Formula & Symmetry & System & Functional & Remark & Result \\
\hline
hafnon (HfSiO4) & - & Al_Si-Si_Hf complex, charge -2, spin 1/2, about C1 symmetry, nucleus: O with 2 Si at 1.65 to 1.77 Å and 1 Hf at 2.25 Å, 1.77 Å from the atom with the most spin & DD-PBE0 on HSE06 geometries & - & ¹⁷O A_iso -17.5 MHz; anisotropic ¹⁷O hyperfine coupling constant b (A∥ = a + 2b) -5.87 MHz; e²qQ/h for ¹⁷O 4.08 MHz; Voronoi spin population of the atom 0.031 electrons \\
α-Al2O3 & R-3c, No. 167 & N_O-Zn_Al complex, charge +1, spin 1/2, about C1 symmetry, nucleus: O with 3 Al at 1.83 to 1.94 Å and 1 Zn at 2.01 Å, 2.99 Å from the atom with the most spin & r²SCAN on HSE06 geometries & this charge is never the stable one; in a test radical the isotropic part was over 25% off the all-electron value & ¹⁷O A_iso -10.2 MHz; anisotropic ¹⁷O hyperfine coupling constant b (A∥ = a + 2b) -5.36 MHz \\
monoclinic ZrO2 & - & Mo_Zr, charge 0, spin 1, about C1 symmetry, nucleus: O with 1 Mo at 2.05 Å and 2 Zr at 2.06 to 2.13 Å, 2.05 Å from the atom with the most spin & HSE & - & ¹⁷O A_iso 1.68 MHz; anisotropic ¹⁷O hyperfine coupling constant b (A∥ = a + 2b) -3.00 MHz; e²qQ/h for ¹⁷O -3.01 MHz; asymmetry of the EFG tensor 0.20; Voronoi spin population of the atom 0.072 electrons; integrated p spin density inside the atomic PAW sphere 0.028 electrons \\
alpha-quartz SiO2 & - & Zr_Si-O_i complex, charge -1, spin 1/2, about C1 symmetry, nucleus: O with 2 Si at 1.59 to 1.62 Å, 2.57 Å from the atom with the most spin & r²SCAN on HSE06 geometries & in a test radical the isotropic part was over 25% off the all-electron value & ¹⁷O A_iso -17.1 MHz; anisotropic ¹⁷O hyperfine coupling constant b (A∥ = a + 2b) -3.63 MHz \\
monoclinic HfO2 & P21/c, No. 14 & Lu_Hf, charge +1, spin 1, about C1 symmetry, nucleus: O with 2 Hf at 2.10 to 2.27 Å and 1 Lu at 2.25 Å, 2.82 Å from the atom with the most spin & PBEsol on HSE06 geometries & a lower, rearranged state exists & ¹⁷O A_iso -11.7 MHz; anisotropic ¹⁷O hyperfine coupling constant b (A∥ = a + 2b) -27.1 MHz; e²qQ/h for ¹⁷O -5.53 MHz; Voronoi spin population of the atom 0.507 electrons \\
rutile TiO2 & P42/mnm, No. 136 & Al_Ti-H_i complex, charge +1, spin 1/2, about C1 symmetry, nucleus: O with 2 Ti at 1.85 to 2.06 Å and 1 Al at 1.95 Å, 2.68 Å from the atom with the most spin & DD-PBE0 on HSE06 geometries & - & ¹⁷O A_iso -6.37 MHz; anisotropic ¹⁷O hyperfine coupling constant b (A∥ = a + 2b) -5.19 MHz; Voronoi spin population of the atom 0.029 electrons \\
cubic Y2O3 & Ia-3 & Ge on Y's site next to N on O's site, charge -1, spin 1/2, on the Y site with 6 O at a mean 2.28 Å, about C1 symmetry, nucleus: O with 3 Y at 2.13 to 2.22 Å, 2.98 Å from the atom with the most spin & r²SCAN on HSE06 geometries & this charge is never the stable one; in a test radical the isotropic part was over 25% off the all-electron value & ¹⁷O A_iso -37.4 MHz; anisotropic ¹⁷O hyperfine coupling constant b (A∥ = a + 2b) -7.78 MHz \\
ZrHfO4 & Pc, No. 7 & La_Zr-Ti_Hf complex, polar orthorhombic phase, Hf and Zr in alternate (001) planes, charge 0, spin 1/2, about C1 symmetry, nucleus: O with 1 O at 2.13 Å, 1 Hf at 2.14 Å, 2 Zr at 2.17 to 2.22 Å and 1 Ti at 2.59 Å, with the most spin & PBEsol on HSE06 geometries & a lower, rearranged state exists & ¹⁷O A_iso -42.7 MHz; anisotropic ¹⁷O hyperfine coupling constant b (A∥ = a + 2b) -69.9 MHz; e²qQ/h for ¹⁷O -6.27 MHz; Voronoi spin population of the atom 0.441 electrons \\
bixbyite In2O3 & Ia-3, No. 206 & Hf_In-Mg_In complex, charge +1, spin 1/2, on the In site with 6 O at a mean 2.18 Å and the In site with 6 O at a mean 2.19 Å, about C1 symmetry, nucleus: O with 1 Mg at 2.18 Å and 2 In at 2.19 to 2.29 Å, with the most spin & DD-PBE0 on HSE06 geometries & - & ¹⁷O A_iso -41.7 MHz; anisotropic ¹⁷O hyperfine coupling constant b (A∥ = a + 2b) -116 MHz; e²qQ/h for ¹⁷O -13.6 MHz; Voronoi spin population of the atom 0.774 electrons \\
β-Ga2O3 & - & Li_Ga-N_O complex, charge 0, spin 1/2, on the O site with 3 Ga at a mean 1.91 Å and the Ga site with 6 O at a mean 2.00 Å, about C1 symmetry, nucleus: O with 1 N at 1.36 Å and 1 Ga at 1.96 Å, 1.36 Å from the atom with the most spin & r²SCAN on HSE06 geometries & in a test radical the isotropic part was over 25% off the all-electron value & ¹⁷O A_iso -40.0 MHz; anisotropic ¹⁷O hyperfine coupling constant b (A∥ = a + 2b) -40.2 MHz \\
α-quartz GeO2 & P3121, No. 152 & Al_Ge-Al_Ge complex, charge -1, spin 1/2, about C1 symmetry, nucleus: O with 2 Al at 1.83 to 1.84 Å, with the most spin & HSE & - & ¹⁷O A_iso -46.8 MHz; anisotropic ¹⁷O hyperfine coupling constant b (A∥ = a + 2b) -132 MHz; e²qQ/h for ¹⁷O -15.4 MHz; asymmetry of the EFG tensor 0.34; Voronoi spin population of the atom 0.899 electrons; s contribution to the site's PAW-sphere spin magnetisation 0.012 electrons \\
hexagonal La2O3 & - & Zr_La-V_O complex, charge -2, spin 3/2, on the O site with 4 La at a mean 2.39 Å, about C3v symmetry, nucleus: O with 5 La at 2.44 to 2.80 Å, 5.24 Å from the atom with the most spin, mean of 3 alike & HSE & - & ¹⁷O A_iso 0.99 MHz; anisotropic ¹⁷O hyperfine coupling constant b (A∥ = a + 2b) 0.15 MHz; e²qQ/h for ¹⁷O 0.89 MHz; asymmetry of the EFG tensor 0.22; Voronoi spin population of the atom -0.004 electrons; integrated p spin density inside the atomic PAW sphere -0.003 electrons \\
h-BN & P63/mmc & O on N's site next to Si on B's site, at the measured lattice, charge +1, spin 1/2, about Cs symmetry, nucleus: O with 2 B at 1.47 Å and 1 Si at 1.75 Å, part of the defect, 1.75 Å from the atom with the most spin & PBEsol on HSE06 geometries & - & ¹⁷O A_iso -74.0 MHz; anisotropic ¹⁷O hyperfine coupling constant b (A∥ = a + 2b) -9.66 MHz; e²qQ/h for ¹⁷O 4.66 MHz; Voronoi spin population of the atom 0.072 electrons \\
GaAs & - & N_As-O_As complex, charge 0, spin 1/2, about Cs symmetry, nucleus: O with 3 Ga at 1.99 to 2.00 Å, part of the defect, 3.26 Å from the atom with the most spin & DD-PBE0 on HSE06 geometries & this charge is never the stable one & ¹⁷O A_iso -55.7 MHz; anisotropic ¹⁷O hyperfine coupling constant b (A∥ = a + 2b) -4.24 MHz; e²qQ/h for ¹⁷O 6.97 MHz; Voronoi spin population of the atom 0.054 electrons \\
rutile SnO2 & P42/mnm & Os on Sn's site, charge +1, spin 3/2, about D2h symmetry, nucleus: O with 3 Sn at 2.05 to 2.07 Å, 4.24 Å from the atom with the most spin, mean of 8 alike & r²SCAN on HSE06 geometries & in a test radical the isotropic part was over 25% off the all-electron value & ¹⁷O A_iso -0.73 MHz; anisotropic ¹⁷O hyperfine coupling constant b (A∥ = a + 2b) -0.30 MHz \\
wurtzite ZnO & P63mc & Ru on Zn's site, charge 0, spin 2, about Cs symmetry, nucleus: O with 4 Zn at 1.98 to 1.99 Å, 3.11 Å from the atom with the most spin & PBEsol on HSE06 geometries & - & ¹⁷O A_iso -5.25 MHz; anisotropic ¹⁷O hyperfine coupling constant b (A∥ = a + 2b) -0.88 MHz; e²qQ/h for ¹⁷O -0.24 MHz; Voronoi spin population of the atom 0.023 electrons \\
MgO & Fm-3m & Ti on Mg's site next to a vacancy of O, charge +1, spin 1/2, about C2v symmetry, nucleus: O with 1 Ti at 2.01 Å and 5 Mg at 2.14 to 2.22 Å, 2.01 Å from the atom with the most spin, mean of 2 alike & HSE & - & ¹⁷O A_iso 3.21 MHz; anisotropic ¹⁷O hyperfine coupling constant b (A∥ = a + 2b) -0.43 MHz; e²qQ/h for ¹⁷O -0.42 MHz; asymmetry of the EFG tensor 0.15; Voronoi spin population of the atom -0.006 electrons; s contribution to the site's PAW-sphere spin magnetisation -0.001 electrons \\